{"compound": "monoclinic ZrO2", "space_group": "P21/c", "system": "Hg on Zr's site, charge -1, spin 1/2, about C1 symmetry, nucleus: Zr with 7 O at 2.06 to 2.29 Å, 2.11 Å from the atom with the most spin", "method": "DD-PBE0 on HSE06 geometries", "remark": "this charge is never the stable one; the isotropic part is numerically unsure by about 3 MHz; the isotropic part lacks core polarization", "a_iso(⁹¹Zr) [MHz]": 8.23}